Calculated properties

formula	space group	case	functional	remark	result	lab value
HfK2TeO6	Fm-3m, no. 225	tantalum on the hafnium site, site fraction 1/4	HSE06 hybrid DFT	-	calculated width of the largest electronic gap close to EF 3.139 eV; calculated energy of the lowest unoccupied state relative to the highest occupied state 0.000 eV	-
perovskite ScYO3	-	iron on the scandium site, with 12.5% iron	SCAN+rVV10	doubtful: the run may have ended in a false, metastable or unconverged electronic or spin state	calculated width of the largest electronic gap close to EF 1.908 eV; calculated energy of the lowest unoccupied state relative to the highest occupied state 1.908 eV	ScYO3 (amorphous): band gap = 6.0 eV (film)
In5AlSb6	P3m1	Te substituting for Sb (site 4 of 6), 1 in 18	MACE-MPA-0 (machine-learned potential)	-	substitution energy -0.1 eV	-
NaIBr2(11-20) slab	P6_3/mmc, no. 194	11.5 Å thick film	DFT-LDA	doubtful: it includes the strain energy of another functional's geometry	E_surf 0.2 J/m^2	-
VMoNi8	P4/m	-	MACE-MPA-0 (machine-learned potential)	-	E_f -0.1 eV/atom	-
Ni4CaO8	R-3m, no. 166	sulfur on the nickel site (site 1 of 2), site fraction 1/8	DFT (PBEsol)	-	a-axis length 5.647 Å; cell parameter along the c axis 16.07 Å; average bond length at the dopant site (6 nearest neighbors) 1.702 Å; relative variation of the volume per atom -2.714 %	-
NiRh3(110) slab	Pmmm, no. 47	10.8 Å thick film	HSE06 hybrid DFT	-	vacuum work function 5.0 eV	-
Rh4Ge3Si	Pm	Pb substituting for Ge (site 3 of 3), 1 in 12	N12	-	average DOS within approximately ±0.4 eV of the Fermi level 0.456 states/eV per atom	-
TiCoSn	Pnma	Cd substituting for Sn, 1 in 8	r2SCAN+rVV10	doubtful: it includes the strain energy of another functional's geometry	substitution energy 1.4 eV	-
Ba3ZrFe2O9	P-3m1	S substituting for O (next to 2 Fe), 11.1% S	HISS	doubtful: the moment doesn't fit the electron count, so bands are partly filled on this k-mesh	calculated width of the largest electronic gap close to EF 0.298 eV; calculated energy of the lowest unoccupied state relative to the highest occupied state 0.000 eV; total magnetic moment per cell 8.5 μB; highest spin magnetic moment among all atomic sites 3.917 μB	-
ordered MgSe0.8Te0.2(100) slab	I-4m2, no. 119	8.6 Å thick film	r2SCAN+D3(BJ)	doubtful: it includes the strain energy of another functional's geometry	E_surf 0.6 J/m^2	-
Al2InPd8	C2/m, no. 12	-	r2SCAN meta-GGA	-	a-axis length 13.70 Å; b-axis length 4.078 Å; cell parameter along the c axis 6.306 Å; crystallographic density Dx 10.21 g/cm3; average nearest-neighbour interatomic distance 2.553 Å; lattice angle β of the conventional cell 109.5 degrees	-
AgTiHfMg	Cmm2, no. 35	-	TM	-	V/N 19 Å^3/atom	-
ZrTiS2Se2	P2/m	-	r2SCAN+D3(BJ)	-	V/N 22 Å^3/atom	-
Ag2BaSb2	Cmme, no. 67	strontium on the barium site, site fraction 1/6	rMS-RPBEl	-	average DOS within approximately ±0.4 eV of the Fermi level 0.302 states/eV per atom	-
MgB2C2	Pnnm	(001) surface, 9.7 Å film	PBEsol+D3(BJ)	-	calculated energy band gap 1.4 eV	-
AgCd2AlSe4	I-42m	(100) surface, 15.0 Å film	HSE06 hybrid DFT	-	electron affinity (EA) 4.8 eV	-
Ga2WNb5	P-4m2, no. 115	-	LAK	doubtful: it includes the strain energy of another functional's geometry	E_mix (ref. W3Ga and Nb3Ga, both Pm-3n) 21.55 meV/atom	-
SnIrSe4	C2/m, no. 12	ultrathin sheet, 1L	r2SCAN+D3(BJ)-ATM	-	E_f -0.3 eV/atom	-
ordered KTe0.5Se1.5	P2_1/c, no. 14	arsenic on the selenium site (site 3 of 3), site fraction 1/12	r2SCAN+D3(BJ)	doubtful	total magnetic moment per cell 0.500 μB; highest spin magnetic moment among all atomic sites 0.151 μB	-
IrPS3Se	C2/m, no. 12	ultrathin sheet, 1L	rev-vdW-DF2	-	electron affinity (EA) 4.3 eV	-
ZnCa(11-20) slab	R-3m, no. 166	4.3 Å thick film	PET-OMat-S (machine-learned potential)	-	E_surf 0.6 J/m^2	-
Al2GaIn3N6(100) slab	C2, no. 5	9.9 Å thick film	r2SCAN meta-GGA	-	electron affinity (EA) 4.2 eV	-
CuPtLa2Mg4(010) slab	Amm2, no. 38	8.7 Å thick film	r2SCAN meta-GGA	-	vacuum work function 3.2 eV	-
Fe3In	P63/mmc	-	MACE-MPA-0 (machine-learned potential)	-	Voigt–Reuss–Hill shear modulus 38.49 GPa; Hill-averaged Young's modulus 103.2 GPa; elastic stiffness coefficient c11 151.0 GPa; elastic stiffness coefficient c12 85.81 GPa; elastic stiffness coefficient c13 73.11 GPa; elastic stiffness coefficient c33 212.3 GPa	-
NiCo7	Fm-3m, no. 225	-	DFT-LDA	-	average DOS within approximately ±0.4 eV of the Fermi level 1.277 states/eV per atom; degree of spin polarisation around EF -40.52 %; highest spin magnetic moment among all atomic sites 1.571 μB	-
PtIr5(010) slab	Cmmm, no. 65	11.6 Å thick film	MS-B86bl	-	calculated energy band gap 0.0 eV	-
ReMoS4	Pm, no. 6	ultrathin sheet, 1L	r2SCAN+D3(BJ)	doubtful	average electron effective mass 1.21 m0	-
Sn4Cu2Ni	R-3m, no. 166	-	HSE12s	-	calculated energy band gap 0.0 eV	-
GaS	R-3m, no. 166	titanium on the gallium site, site fraction 1/14	HSE06+D3(BJ)	doubtful: it includes the strain energy of another functional's geometry	substitution energy 0.2 eV	-
Y6PtIn2	P-62m	neutral O interstitial, 27-atom cell, from the pure elements	MACE-MPA-0 (machine-learned potential)	-	formation energy E_f -5.7 eV	-
AlB2N3	P63/mcm	sheet, 1 layer	rVV10	-	VBM depth below vacuum 5.5 eV	-